1. In-Ga-Zn oxide (amorphous, 1:3:6 metal atomic ratio), Ga atom (bonded to 4 O; 3.35 Å from the defect) at an O vacancy (charge 0; the missing O was bonded to 2 Ga and 1 Zn; nearest metals Ga at 1.5 Å, Ga at 1.6 Å, Zn at 2.4 Å, Ga at 3.3 Å and Zn at 3.5 Å): r2SCAN (remark: such values missed their lab check; a learned potential made the glass) ⁷¹Ga quadrupolar coupling constant C_Q 11.2 MHz, electric field gradient asymmetry parameter 0.58